With r2SCAN, we obtain for AsLaNZn (112̄0) [P6₃mc] (10.0 Å film) a mean distance to the nearest neighbour of 2.136 Å, a distance between the film's outermost nuclei of 8.323 Å and a shortest distance between two atoms of 1.872 Å. Calculations on B₂Mn₂Zr (100) [I4/mmm] (8.4 Å film) with r2SCAN yield a mean distance to the nearest neighbour of 2.092 Å, a distance between the film's outermost nuclei of 7.259 Å and a shortest distance between two atoms of 1.666 Å.